Computed values

- Si vacancy near the SiO₂/Si₀.₇₅Ge₀.₂₅(110) interface (Si₀.₇₅Ge₀.₂₅ strained to Si), 4.7 Å into the Si0.75Ge0.25 from interface 1, at a site bonded to 1 Ge + 3 Si: r²SCAN (remark: one site in one model; shallow levels aren't counted) energetically favoured charge state with EF at the top of the Si₀.₇₅Ge₀.₂₅ valence band 0.00 e, most stable defect charge when the Fermi energy is at the bottom of the Si₀.₇₅Ge₀.₂₅ conduction band -1 e